DFT results

Task: estimate the r²SCAN+rVV10 and r²SCAN result for PtSeS (space group P3m1, No. 156) (remark: signs depend on the cell's orientation).
Answer: piezoelectric stress coefficient (e15) -0.24 C/m², piezoelectric stress coefficient (e22) 0.06 C/m², piezoelectric stress coefficient (e31) -0.13 C/m² and piezoelectric stress coefficient (e33) -0.48 C/m²

Q: What does r2SCAN give for Ba3Sc2Ge4O14 (space group C2) (remark: signs depend on the cell's orientation)?
A: The piezoelectric stress coefficient (e34) is 0.08 C/m² and the piezoelectric stress coefficient (e36) is 0.17 C/m².

Q: What does r²SCAN+rVV10 and r²SCAN give for LiBrO4·3H2O (space group P63mc) (remark: signs depend on the cell's orientation)?
A: The piezoelectric stress coefficient (e15) is 0.01 C/m², the piezoelectric stress coefficient (e31) is -0.06 C/m² and the piezoelectric stress coefficient (e33) is -0.13 C/m².

Q: What does r²SCAN+U+rVV10 and HSE06 give for NH4FePO4·H2O (space group Pc, No. 7) (remark: signs depend on the cell's orientation)?
A: The piezoelectric stress coefficient (e11) is 0.06 C/m², the piezoelectric stress coefficient (e12) is -0.07 C/m², the piezoelectric stress coefficient (e13) is 0.38 C/m², the piezoelectric stress coefficient (e15) is 0.06 C/m², the piezoelectric stress coefficient (e24) is -0.05 C/m² and the piezoelectric stress coefficient (e26) is 0.00 C/m².

Q: What does r2SCAN give for chalcopyrite GaAs0.5P0.5 (space group I-42d, No. 122) (remark: signs depend on the cell's orientation)?
A: The piezoelectric stress coefficient (e14) is 0.19 C/m² and the piezoelectric stress coefficient (e36) is 0.19 C/m².

Task: estimate the r2SCAN result for ordered Hf0.875Ti0.125O2 (space group P1, No. 1) (remark: signs depend on the cell's orientation).
Answer: piezoelectric stress coefficient (e11) 0.07 C/m², piezoelectric stress coefficient (e12) -1.47 C/m², piezoelectric stress coefficient (e13) -1.67 C/m², piezoelectric stress coefficient (e14) -0.31 C/m², piezoelectric stress coefficient (e15) 0.29 C/m² and piezoelectric stress coefficient (e16) -0.18 C/m²

Task: estimate the r²SCAN+rVV10 and r²SCAN result for Rb2Se2 (space group P-62m) (remark: signs depend on the cell's orientation).
Answer: piezoelectric stress coefficient (e11) -0.03 C/m²

Task: estimate the r²SCAN+rVV10 and r²SCAN result for SrB2Se6 (space group Cmc21, No. 36) (remark: signs depend on the cell's orientation).
Answer: piezoelectric stress coefficient (e15) 0.06 C/m², piezoelectric stress coefficient (e24) -0.01 C/m², piezoelectric stress coefficient (e31) -0.13 C/m², piezoelectric stress coefficient (e32) -0.17 C/m² and piezoelectric stress coefficient (e33) 0.21 C/m²